Compound; Case; Theory; Remark; Result
a-InZnO (In:Zn = 1:2); O atom (bonded to 1 In and 3 Zn at 1.90 to 2.14 Å), defect-free quenched configuration #3; r²SCAN with semicore states; "such values missed their lab check; a learned potential made the glass; the sign means little, as η is near 1"; quadrupole coupling C_Q of ¹⁷O 1.42 MHz
(101) face of alpha-cristobalite SiO2 carrying 4.9 hydroxyls per square nanometre as single silanols; "Zr atom (in C6H18N3O3Zr; bonded to 3 N, and to 2 O of the surface) of the adsorbed product of the step O-Zr(NMe2)3* + O3 → O-Zr(NMe2)2(NMeCH2-OOOH)* (earlier: Zr(NMe2)4 binds at O-H and loses NMe2 as HNMe2), coverage 0.61 × 10¹⁴ cm⁻²"; r²SCAN on r²SCAN+rVV10 geometries; the product may have lower forms; "Bader charge of Zr (ground state) 2.48 e; Bader charge of Zr (with the core hole, counting its charge) 2.42 e; adsorbate's gain of Bader electrons with the core hole (which overstates the charge transfer) 0.24"
the reaction Ir(CH2CHCHCH2)(Cp)* → Ir(CH2CHCHCH2)* + (Cp)* on Ir(111) precovered with 5.6 NH per nm²; 1.61 nm² cell; harmonic transition-state theory on optB88-vdW//rev-vdW-DF2; "the same calculation in rev-vdW-DF2 missed its lab check on clean surfaces' barriers; the layer rearranges into a lower form than its reference; the layer has a lower arrangement that the search missed; counts from the reactant's rearranged layer; the top may be too high, as its layer is in a higher form than the reactant's; the search may have missed a lower arrangement of the layer; DFT didn't follow the whole path; may be too fast, as any rise to the separated fragments isn't counted"; "log10 of the forward rate constant in s⁻¹ (200 °C) -11.7; log10 of the forward rate constant in s⁻¹ (300 °C) -7.5; log10 of the forward rate constant in s⁻¹ (400 °C) -4.5"
diffusion of the pair of substitutional P and a vacancy on Si sites along the (103)[010] symmetric tilt grain boundary in C11b MoSi2; -; r2SCAN; not checked against measurements; "migration barrier (along [010]) 1.80 eV; migration barrier (along [-301]) 2.26 eV; migration barrier in the easiest direction minus the bulk's 0.94 eV; migration barrier in the easiest direction minus the bulk's, plus the segregation energy -0.52 eV"
chlorine substituting for oxygen in amorphous indium gallium zinc oxide (In:Ga:Zn = 1:2:1); mean of the values at the individual sites; r2SCAN; "a learned potential made the glass; not checked against measurements; the sites that gave a value needn't be typical"; Fermi level, counted upwards from the conduction band minimum, at which the ion takes two electrons and parts into a neutral O vacancy and a distant ion (charge +1) 0.66 eV
amorphous multicomponent oxide with In, Ga and Zn cations in a mole ratio of 2:1:3; "H atom (neighbours Zn at 1.65 Å (which has 3 O), Ga at 1.77 Å (4 O); nearest O at 2.52 and 2.54 Å) at an O vacancy with one H 3.5 Å away (charge 0; as H on metal; the missing O was bonded to 1 Ga and 3 Zn; the metals nearest to the vacant site are Zn at 1.6 Å, Zn at 2.0 Å, Zn at 2.0 Å, Zn at 2.2 Å and Zn at 3.2 Å)"; r2SCAN; "not checked against measurements; a learned potential made the glass; this form is never the stable one in HSE06"; "isotropic ¹H hyperfine coupling 2.5 MHz; principal ¹H hyperfine value (smallest in size) 1.5 MHz; principal ¹H hyperfine value (middle in size) 1.7 MHz; principal ¹H hyperfine value (largest in size) 4.1 MHz"
surface reaction HCOOH* → HCO* + OH* on Rh(211) precovered with 1.7 (Cp)/nm²; simulation cell of 1.78 nm² in the surface plane; harmonic transition-state theory on optB88-vdW//rev-vdW-DF2; "the same calculation in rev-vdW-DF2 missed its lab check on clean surfaces' barriers; the search may have missed a lower arrangement of the layer; any barrier to entering the layer is left out"; log10 of the reaction probability per collision from the gas (300 °C, if the layer doesn't block it) -0.8
a-InGaO (In:Ga = 1:5); "Ga atom (bonded to 4 O; 3.60 Å from the defect) at an O vacancy (charge +2; the missing O was bonded to 1 In and 2 Ga; nearest metals Ga at 2.1 Å, Ga at 2.4 Å, In at 2.5 Å, Ga at 3.6 Å and Ga at 3.6 Å)"; r2SCAN; "not checked against measurements; a learned potential made the glass; includes a lasting rearrangement of the glass; without the cell's charged background, about 0.2 eV higher per unit of positive charge; with the core hole its sign may differ"; "initial-state Ga 1s binding-energy shift (relative to its element's mean in the defect-free film) -0.03 eV; initial-state Ga 1s binding-energy shift (relative to the same atom without the defect) -0.16 eV"
Σ17 (223) twin boundary in B20 CoSi; -; r²SCAN + Landauer transport; "this method missed its lab check on pure metals' clean boundaries; a lower structure may exist; sensitive to the cell, as the crystal has few channels; may not be converged"; "specific resistance 49.5 fΩ m²; mean electron reflection probability 76.9 %; Landauer conductance per area 0.01552 ×10¹⁵ S/m²"
amorphous phase of HfO2; reaction Hf-O + H2S → Hf-SH + H-O of one molecule with one Hf-O bond, one typical site: 2.28 Å bond, attacked Hf with 8 O neighbors, leaving O with 4 Hf neighbors, angles to the bond 90°, 97° and 100°; r²SCAN+rVV10; a learned potential made the glass; calculated gap of the cell at Γ (before the molecule comes) 4.43 eV
amorphous multicomponent oxide with In, Ga and Zn cations in a mole ratio of 3:1:1; "H atom (neighbours In at 1.83 Å (which has 5 O), In at 1.97 Å (4 O); nearest O at 2.79 and 2.79 Å) at an O vacancy holding one H (charge 0; as H on metal; the missing O was bonded to 3 In; nearest metals In at 2.0 Å, In at 2.1 Å, In at 2.1 Å, Ga at 3.5 Å and In at 3.8 Å)"; r2SCAN; "a learned potential made the glass; it may ionize in a larger cell; this form is never the stable one in HSE06"; net s spin on the atom (in its PAW sphere) 0.024 electrons
amorphous Al2O3 on an amorphous InGaZn4O7 substrate; "Zn atom (bonded to 3 O at 1.97 to 2.11 Å and 1 N at 2.05 Å; bonded to the added N; 0.4 Å into the amorphous InGaZn4O7 from the interface) at an O vacancy with 2 N in place of 2 O beside it (charge +3; spin moment 1 μB; 0.8 Å into the amorphous Al2O3 from the interface) in a stack"; PBEsol ΔSCF on HSE06 geometries; "atoms' shifts narrowly missed their lab check; one small model of the interface; the mean of any spin-split line; includes a wider rearrangement of the stack; atoms move off their sites"; core-level Zn 2p binding-energy shift (relative to the mean line inside the amorphous InGaZn4O7 without the defect) 0.97 eV
gaseous V(NHMe)4; name: tetrakis(methylamido)vanadium; ωB97M-V without VV10//ωB97X-D3(BJ); -; dipole moment 0.01 D
reaction MoCp(CO)2(NO)* + O* → MoCp(CO)(NO)* + CO2* on Mo(110) precovered with 4.6 O per nm²; simulation cell of 1.75 nm² in the surface plane; rev-vdW-DF2; "this method missed its lab check on clean surfaces' barriers; the barrier may be too high, as the path starts above the reactants' lowest state"; activation barrier from the separately adsorbed reactants 3.13 eV
bare (111)-oriented aluminum surface; ordered monolayer of the carboxylic acid C13H23F3O2 (R-COOH → RCOO* + ½ H2, R = 12,12,12-trifluorododecyl), 1-molecule cell, 4.84 molecules/nm²; rev-vdW-DF2; not checked against measurements; work function of the uncoated surface 4.32 eV
the reaction NH* → H* + N* on Si-terminated HfSi(210) (axes b < c < a); -; harmonic transition-state theory on optB88-vdW//rev-vdW-DF2; the same calculation in rev-vdW-DF2 missed its lab check on barriers; "log10 of the forward rate constant in s⁻¹ (200 °C) -3.1; log10 of the forward rate constant in s⁻¹ (300 °C) -0.2; log10 of the forward rate constant in s⁻¹ (400 °C) 1.8; log10 of the backward rate constant in s⁻¹ (300 °C, per site at unit coverages) 2.0"